DFT results

Calculations on an In atom (neighbours O at 2.05, 2.09, 2.14, 2.18 and 2.20 Å; nearest metal Zn at 2.92 Å; 5.15 Å from the defect) at an O vacancy (charge +1; the missing O was bonded to 1 In, 2 Ga and 1 Zn; nearest metals Ga at 1.7 Å, Zn at 2.2 Å, In at 2.6 Å, Ga at 2.8 Å and Ga at 3.1 Å) in a-In–Ga–Zn–O with cation ratio In:Ga:Zn = 1:3:6 with HSE06 on r2SCAN geometries (remark: not checked against measurements; a learned potential made the glass; this method's Ga and In couplings were 30 to 70% too small in two measured radicals; the isotropic part lacks core polarization; this form is never the stable one in HSE06) yield an isotropic hyperfine constant A_iso of ¹¹⁵In of 51.2 MHz, a ¹¹⁵In hyperfine coupling tensor principal component (smallest in magnitude) of 48.9 MHz, an intermediate-magnitude principal value of the ¹¹⁵In hyperfine tensor of 49.3 MHz and a largest-magnitude eigenvalue of the In-115 hyperfine matrix of 55.3 MHz.
With transition-state theory on rev-vdW-DF2//r2SCAN+rVV10, we obtain for bis(cyclopentadienyl)dimethylhafnium adsorbed on hydroxylated monoclinic ZrO2(-111) facet bearing 4.5 bridging OH groups per square nanometer (10 Pa gas pressure, 1.33 nm² cell) (remark: not checked against measurements; includes a rearrangement of the surface) a log10 of the fractional coverage of physisorbed or chemisorbed intact molecules in equilibrium with the gas at 250 °C, not counting reactions of -6.4.
Calculations on tetrakis(tert-butoxo)hafnium adsorbed on a full inhibitor layer of ethanol (bound by EtOH + OH* → C2H5O* + H2O; 5.9 per nm²) on amorphous HfO2 with 6.7 OH/nm² (1.19 nm² surface unit cell) with transition-state theory on HSE06-D3(BJ)//r2SCAN+rVV10 (remark: not checked against measurements; crowded by its periodic images; one patch of a glass that a learned potential made; with estimated vibrations) yield an Arrhenius activation energy of molecular desorption at 250 °C of 0.98 eV, a log10 of the rate coefficient for molecular desorption in s⁻¹ at 150 °C of 9.1, a log10 of the rate coefficient for molecular desorption in s⁻¹ at 250 °C of 11.4 and a log10 of the rate coefficient for molecular desorption in s⁻¹ at 350 °C of 12.9.
Calculations on a Ga atom (bonded to 4 O; 3.43 Å from the defect) at interstitial H (charge -1; as a hydroxyl; nearest metals Ga at 2.5 Å, Zn at 2.7 Å, In at 2.8 Å, In at 3.1 Å and In at 3.1 Å) in reduced-density amorphous InGaZnO4 (ρ = 4.75 g cm⁻³) with DFT-r2SCAN (remark: not checked against measurements; a learned potential made the glass; metals trap two of the electrons, and in HSE06 such forms are almost never as stable as charge +1; includes a lasting rearrangement of the glass; without the cell's charged background, about 0.2 eV higher per unit of positive charge; with the core hole its sign may differ) yield an initial-state Ga 1s core-level binding energy shift relative to the Ga average in the defect-free film of 0.40 eV and an initial-state Ga 1s core-level binding energy shift relative to the same atom in the defect-free structure of 0.56 eV.